First-principles data

Compound & Symmetry & Theory & Remark & Energy of mixing from TlO3Cl and TlO3Br in the R3m structure [meV/atom] \\
\hline
Tl2O6BrCl & R3m & HSE12 & doubtful: it includes the strain energy of another functional's geometry & 3.228 \\